Computed values

When B on C's site next to vanadium (V, which isn't a vacancy) on Si's site in 4H-SiC (space group P63mc) (in its lowest form at each charge) is calculated with HSE06 (remark: not checked against measurements), the (0/-1) charge transition level above the VBM at -1.5% hydrostatic volume change is 2.118 eV, the (0/-1) charge transition level above the VBM at +1.5% hydrostatic volume change is 2.016 eV, the ε(0/-1) − E$_{VBM}$ at -2% biaxial (001) strain is 2.116 eV, the ε(0/-1) − E$_{VBM}$ at +2% biaxial (001) strain is 1.851 eV, the Fermi level above E$_{V}$ at which the stable charge state changes between 0 and -1, for the lowest-energy defect orientation at -1% strain under uniaxial stress along [100] is 2.014 eV and the Fermi level above E$_{V}$ at which the stable charge state changes between 0 and -1, for the lowest-energy defect orientation at +1% strain under uniaxial stress along [100] is 2.001 eV. We ran DD-PBE0 on HSE06 geometries on Ga-site Re in monoclinic Ga$_{2}$O$_{3}$ (charge +3, spin 1/2, on the Ga site with 6 O at a mean 2.00 Å, about Cs symmetry, nucleus: Ga with 6 O at 1.89 to 2.16 Å, 3.17 Å from the atom with the most spin, mean of 2 alike) (remark: the isotropic part lacks core polarization) and found that its ⁶⁹Ga isotropic hyperfine coupling is 102 MHz and its axial hyperfine coupling constant b of ⁶⁹Ga (with A∥ = a + 2b) is 4.28 MHz. We ran r²SCAN on an O atom (bonded to 1 Ga and 3 Zn; 2.74 Å from the defect) at interstitial H (charge -1; as H on metal; nearest metals Zn at 1.6 Å, Zn at 1.7 Å, Zn at 2.0 Å, Zn at 2.7 Å and Zn at 3.4 Å) in amorphous Ga-Zn mixed oxide with a molar Ga-to-Zn ratio of 1:2 (remark: such values missed their lab check; a learned potential made the glass; usually not the lowest form at this charge) and found that its ¹⁷O quadrupolar coupling constant C_Q is -3.04 MHz and its asymmetry η$_{Q}$ of the quadrupole coupling tensor is 0.79. We ran B3LYP-D4/C-PCM on the intermediate in the aqueous oxidation of the Si-Si bond of SiH2(OH)-SiH3 (a cluster model of silicon) by peracetic acid with HF (3 further explicit waters, etchant at 1 mol/L, its parts already together, multistep oxidation; at this point: adduct) and found that its length of the Si–Si bond to the leaving group is 2.364 Å. When Ge on Y's site next to a vacancy of O in cubic Y2O3 (space group Ia-3) (charge -3, on the Y site with 6 O at 2.25 to 2.33 Å, atom: Ge with 1 O at 1.94 Å and 2 Y at 2.81 to 2.88 Å, part of the defect) is calculated with PBEsol ΔSCF on r2SCAN geometries (remark: such values missed their lab check), the Ge 2p BE shift referenced to the germanium-on-yttrium defect with charge +1 is -4.42 eV. When α-Ga2O3 (R-3c) with Hf on 6.25% of the Ga sites (2.6×10²¹ cm⁻³) (periodic array of neutral dopants, at the undoped r2SCAN lattice, no spin-orbit coupling) is calculated with r²SCAN (remark: not checked against measurements), the free-electron count per dopant is 1. When the reaction Al* + 3 F* + THF(g) → Al vacancy + AlF3(THF)(g) at a top Al atom (originally bonded to 3 F and 3 O) on F-terminated α-Al$_{2}$O$_{3}$(0001) (10.2 F/nm²) (in a rebuilt form of the surface, 1.37 nm² cell) is calculated with rev-vdW-DF2//r2SCAN+rVV10 (remark: not checked against measurements; the surface has many rebuilt forms, and lower ones may exist), the overall ΔE per removed atom is 2.48 eV. When F on O's site next to S on O's site in alpha-quartz SiO2 (space group P3221) (net spin 1 μB at charge 0 and 0 μB at charge -1, in a metastable form at charge -1) is calculated with r²SCAN (remark: one charge is never the lowest (negative U)), the offset ΔQ of the potential energy curve minima for charge states 0 and -1 is 8.11 amu^½ Å and the largest atom displacement on changing charge state, 0/-1 is 0.62 Å. We ran rev-vdW-DF2 on HCO(ads) on Mo(110) with an initial acetylacetonate coverage of 2.3 per nm² (1.75 nm² cell, acac: acetylacetonate) (remark: this method missed its lab check on clean surfaces; the layer rearranges into a higher form than its reference, and a lower one may exist; the layer has a lower arrangement that the search missed) and found that its formation energy w.r.t. CH$_{4}$(g) + H$_{2}$O(g) + H$_{2}$(g) is 0.56 eV. When the gas-phase protolysis GeCl2(OCH3)2 + CH3OH → GeCl(OCH3)3 + HCl is calculated with ωB97X-D3(BJ), the internuclear separation of the reacting Ge–Cl bond in the first reactant is 2.13 Å, the Mayer bond order of the first reactant's reacting germanium–chlorine bond is 1.07, the Hirshfeld partial charge on the Ge atom of the first reactant is 0.54 e, the H–O bond length (reacting bond, second reactant) is 0.96 Å and the MBO of the reacting H–O bond in reactant 2 is 0.98. When Ruddlesden-Popper-type Ca$_{5}$Sn$_{4}$O$_{13}$ (stress-free, space group Cmc21, the ideal Ruddlesden-Popper cell's axes a ≤ b) is calculated with PBEsol, the unit-cell edge length a is 3.973 Å, the lattice parameter b is 3.973 Å, the lattice constant c is 35.368 Å and the unit-cell volume per formula unit (V/Z) is 278.93 Å³. We ran r2SCAN on HSE06 geometries on Si-site C complexed with Si-site Hf in β-Si$_{3}$N$_{4}$ (space group P6$_{3}$/m, No. 176) (charge -3, spin 1/2, about C1 symmetry, nucleus: N with 1 C at 1.42 Å and 2 Si at 1.70 to 1.72 Å, 1.42 Å from the atom with the most spin) (remark: in a test radical the isotropic part was over 25% off the all-electron value) and found that its isotropic ¹⁴N hfcc is 7.38 MHz and its ¹⁴N anisotropic hyperfine constant b (A∥ = a + 2b) is 2.19 MHz. When the gas-phase electron-impact dissociative ionization e + MnCl(CO)3 → Mn(CO)3⁺ + Cl + 2e is calculated with CCSD(T)//ωB97X-D3(BJ) (remark: not checked against measurements; some of this molecule's thresholds have a large triples correction), the thermochemical threshold at 0 K is 11.12 eV. When H$_{3}$PO$_{4}$-mediated Ge–O cleavage of Ge(OH)$_{3}$-OSiH$_{3}$ in water (cluster model for the oxide of SiGe) (1 further explicit water, etchant at 1 mol/L, associative path) is calculated with ωB97M-V/C-PCM//B3LYP-D4 (remark: this method missed its lab check), the ΔG$_{RC}$ relative to isolated reactants (T = 25 °C) is 25.4 kJ mol⁻¹, the activation free energy from the separated reactants to the first transition state (Ge–O bond formation) at 25 °C is 10.8 kJ mol⁻¹, the ΔG(INT1, adduct) at 25 °C relative to separated reactants is 0.6 kJ mol⁻¹, the Gibbs free energy of the second transition state (H transfer) relative to the separated reactants at 25 °C is 38.6 kJ mol⁻¹, the free energy of intermediate 2 (an adduct) with respect to the isolated reactants at 25 °C is 25.4 kJ mol⁻¹ and the TS3 free energy vs. free reactants (Ge-O bond rupture, 25 °C) is 37.7 kJ mol⁻¹. When a free-standing ($\bar{1}$11) slab of monoclinic (P21/c) HfO$_{2}$ with 6 cation layers (bare, doped with 1 Si for Hf per 44 Å² cell, dopants in the outermost cation layer) is calculated with r2SCAN+rVV10 (remark: not checked against measurements), the average bond-vector distortion on doping, cation layer 1 counted from the dopant side is 0.60 Å, the average bond-vector distortion on doping, cation layer 2 counted from the dopant side is 0.12 Å, the average bond-vector distortion on doping, cation layer 3 counted from the dopant side is 0.04 Å, the average bond-vector distortion on doping, cation layer 4 counted from the dopant side is 0.02 Å, the average bond-vector distortion on doping, cation layer 5 counted from the dopant side is 0.01 Å and the average bond-vector distortion on doping, cation layer 6 counted from the dopant side is 0.01 Å. We ran RPBE//rev-vdW-DF2 on HCOOH* → HCOO* + H* on Ru(0001) at a DMBD precoverage of 1.3 nm⁻² (1.59 nm² cell, dmbd: 2,3-dimethylbutadiene) and found that its intrinsic activation energy of the surface step, from the adsorbed reactant is 0.32 eV and its reverse activation energy relative to the separately adsorbed products is 1.19 eV. We ran HSE06 on r2SCAN geometries on Si replacing C at the 90° Lomer dislocation in C (space group Fd$\bar{3}$m, No. 227) (Burgers vector 1/2⟨110⟩, line along ⟨110⟩, glide plane (001), core structure: 5/7 ring, one defect per 10.1 Å of line) (remark: the same calculation in r2SCAN missed its lab check in Si; the crystal between the cell's cores is strongly sheared) and found that its segregation energy to the dislocation for charge state 0, sign chosen so that positive means attraction is 4.52 eV. When an O atom (in HO2; bonded to O, and to S of the surface) of reacted O3 (split into HO2 (with H from the slab, on S) and HOS (with SH from the slab, on Zn)) on zinc-blende ZnS(110), with one H2S for each top Zn, a third of them split into SH and H (coverage 0.82 per nm²) is calculated with PBEsol ΔSCF on r2SCAN+rVV10 geometries (remark: not checked against measurements; the surface is metastable, as it has a lower form; other products may be lower; less sure, as electrons probably drifted into a level that the hole pulls down), the O 1s core-level shift (CLS) from O bonded to O in the free O$_{3}$ molecule is -2.42 eV. We ran r2SCAN on HSE06 geometries on Al-site Be complexed with N-site S in wurtzite AlN (space group P6$_{3}$mc, No. 186) (charge +1, spin 1/2, about Cs symmetry, nucleus: Al with 4 N at 1.89 to 1.90 Å, 2.85 Å from the atom with the most spin) (remark: the isotropic part lacks core polarization) and found that its isotropic hyperfine parameter a for ²⁷Al is 6.96 MHz and its ²⁷Al anisotropic hyperfine constant b (A∥ = a + 2b) is 0.40 MHz. When an O atom (bonded to 2 In, 1 Ga and 1 Zn; to 1 In, 1 Ga and 1 Zn without the defect; 3.08 Å from the defect) at an O vacancy holding one H (charge +1; as H on metal; the missing O was bonded to 1 In, 1 Ga and 2 Zn; nearest metals Zn at 1.9 Å, Zn at 2.0 Å, Ga at 2.1 Å, In at 2.4 Å and In at 3.3 Å) in a-InGaZnO (In:Ga:Zn = 2:3:1) is calculated with HSE06 on r2SCAN geometries (remark: such values missed their lab check; a learned potential made the glass; the sign means little, as η is near 1), the ¹⁷O quadrupolar coupling constant C_Q is 3.67 MHz. We ran RPBE//rev-vdW-DF2 on SiFCH3* dissociation into SiCH3* and F* on the Si-terminated C49-TiSi2(021) surface (a < c < b) and found that its intrinsic activation energy of the surface step, from the adsorbed reactant is 0.63 eV. We ran harmonic transition-state theory on rev-vdW-DF2 on the reaction Al(CH3)2Cl* → Al(CH3)Cl* + CH3* on Al/Ni-terminated NiAl(110) precovered with 1.2 iPr-dad per nm² (1.64 nm² cell, iPr-dad: 1,4-diisopropyl-1,4-diazabutadiene) (remark: this method missed its lab check on clean surfaces' barriers; may be too fast, as any rise to the separated fragments isn't counted) and found that its log10 of the forward rate constant in s⁻¹ at 200 °C is 7.9, its log10 of the forward rate constant in s⁻¹ at 300 °C is 8.7, its log10 of the forward rate constant in s⁻¹ at 400 °C is 9.3 and its log10 of the reactive sticking probability at 300 °C, assuming no blocking by the layer is 0.0. We ran rev-vdW-DF2 on r2SCAN+rVV10 geometries on the reaction Se-Se + HF → Se-F + H-Se of one molecule with one Se-Se bond in amorphous As2Se3 (at one 2.35 Å bond picked for a low transition state, with the attacked Se bonded to 1 Se and 1 As, and the leaving Se to 1 Se and 1 As at an angle of 92° to the bond) (remark: the same calculation in r2SCAN+rVV10 missed its lab check on reaction energies; a learned potential made the glass; the attacked bond doesn't fully break) and found that its energy change on reaction, starting from the free gas and the gas-free glass (negative when favoured) is 0.95 eV. We ran r²SCAN on an O atom (bonded to 1 In and 2 Ga at 1.85 to 2.22 Å) in amorphous In-Ga mixed oxide with a molar In-to-Ga ratio of 1:2 (defect-free, quenched sample 4) (remark: such values missed their lab check; a learned potential made the glass) and found that its ¹⁷O quadrupolar coupling constant C_Q is 5.58 MHz and its asymmetry η$_{Q}$ of the quadrupole coupling tensor is 0.55. When the reaction Ir(MeCp)(chd)* → Ir(MeCp)* + chd* on Ir(211) precovered with 7.7 NH per nm² (1.82 nm² cell, chd: 1,3-cyclohexadiene) is calculated with RPBE//rev-vdW-DF2 (remark: the barrier may be far too high, as the path may not begin at the reactant's lowest pose; a lower path may have been missed; DFT didn't follow the whole path), the transition-state level on the energy profile, with the gas-phase reactant as zero is 3.18 eV. We ran DD-r2SCAN + one-dimensional multiphonon theory with HSE06 coupling on Sn-site Sc in rutile SnO$_{2}$ (space group P4$_{2}$/mnm, No. 136) (net spin 2 μB at charge +1 and 1 μB at charge 0) (remark: from an extrapolated curve; other routes probably dominate; such values missed their lab check badly, and real capture can be far faster) and found that its direct multiphonon electron capture cross-section at 300 K, charge state +1 is 1.4e-24 cm². We ran HSE06 on an O-site vacancy complexed with a H interstitial in monoclinic HfO$_{2}$ (on the O site with 4 Hf neighbours at a mean 2.20 Å, net spin 1 μB at charge 0 and 0 μB at charge -1, in a metastable form at charge 0) (remark: one charge is never the lowest (negative U)) and found that its (0/−1) defect level above the top of the valence band is 4.80 eV and its (0/−1) defect level below the bottom of the conduction band is 0.92 eV. When the clean Nb(110) surface after uptake of 6.5 H atoms/nm² (0.92 nm² cell) is calculated with rev-vdW-DF2//r2SCAN+rVV10 (remark: r2SCAN+rVV10 missed its lab check on level shifts), the WF is 4.63 eV and the work-function difference, modified minus unmodified surface is -0.09 eV. When loss of one H atom from adsorbed SiHBr to the surface, forming SiBr* and H*, on Si-terminated Mo$_{5}$Si$_{3}$(110) is calculated with rev-vdW-DF2, the breaking Si-H bond distance at the TS is 1.86 Å, the magnitude of the imaginary vibrational wavenumber at the saddle point, slab kept rigid is 164 cm⁻¹, the Bader charge on the adsorbate in the transition state (net) is -0.28 e and the ZPE difference between transition state and initial state is -0.05 eV. When a suspended (100)-oriented film, 1.1 nm in thickness, of Al2 Cu1 (space group I4/mcm, No. 140) (11 atomic layers, both faces Al-terminated and cut 1.09 Å above the next Al layer, with 3.5 H atoms/nm² adsorbed in an ordered layer on the top face, 300 K, current along [010]) is calculated with r²SCAN (remark: not checked against measurements; partly reconstructed from the ideal cut), the width-normalized ballistic conductance at ΔE$_{F}$ = -0.2 eV is 9.46 G₀/nm, the width-normalized ballistic conductance at ΔE$_{F}$ = -0.1 eV is 10.1 G₀/nm, the width-normalized ballistic conductance at ΔE$_{F}$ = +0.1 eV is 8.90 G₀/nm and the width-normalized ballistic conductance at ΔE$_{F}$ = +0.2 eV is 9.29 G₀/nm. We ran rev-vdW-DF2 on the SiH$_{3}$SiH$_{2}$SiH$_{2}$ adsorbate on a tetragonal WSi$_{2}$(112) slab with Si termination and a pre-existing Si adlayer of 9.6 atoms/nm² (1.24 nm² cell) (remark: the surface itself rearranges) and found that its shortest adsorbate-surface Si-Si bond length is 2.36 Å, its max. Si-H bond length (adsorbate) is 1.51 Å and its d(Si–Si) in the adsorbate is 2.36 Å. When Si–Si bond scission in SiH$_{3}$-SiH$_{3}$ (Si cluster model) by aqueous OH⁻ (4 further explicit waters, etchant at 1 mol/L, associative path) is calculated with LC-ωPBE-D3(BJ)/SMD//B3LYP-D4 (remark: this method missed its lab check), the activation free energy at 25 °C (largest rise from the reactants or any earlier minimum) is 60.8 kJ mol⁻¹ and the log10 of the Eyring rate constant per bond (s⁻¹) at 25 °C and 1 M etchant is 2.1.